low-density non-crystalline InGaZnO<sub>4</sub> (mass density 5.53 g/cm³), H atom (of a hydroxyl; nearest O at 0.972 and 2.63 Å; its O has Zn at 2.02 Å (which has 4 O), Zn at 2.06 Å (4 O), Zn at 2.10 Å (4 O)) at interstitial H (charge -1; as a hydroxyl; nearest metals Zn at 2.4 Å, Zn at 2.5 Å, Zn at 2.6 Å, In at 3.3 Å and Ga at 3.4 Å) by LAK on r2SCAN geometries (remark: such values missed their lab check, which had only other elements; a learned potential made the glass; it may ionize in a larger cell; metals trap two of the electrons, and in HSE06 such forms are almost never as stable as charge +1; includes a lasting rearrangement of the glass) -> quadrupole coupling C_Q of ²H 0.283 MHz, field-gradient asymmetry η 0.03